DFT results

Compound, Case, Method, Remark, Electric quadrupole interaction constant C_Q(⁶⁷Zn) [MHz]
amorphous InGaZnO4 of low density (5.24 g/cm³), "Zn atom (bonded to 4 O; 3.79 Å from the defect) at an O vacancy holding one H (charge +1; as H on metal; the missing O was bonded to 1 In, 2 Ga and 1 Zn; nearest metals Ga at 2.0 Å, Ga at 2.0 Å, Zn at 2.1 Å, In at 2.4 Å and Zn at 3.7 Å)", LAK on r²SCAN geometries, such values missed their lab check; a learned potential made the glass; the structure isn't a minimum in HSE06, 27.7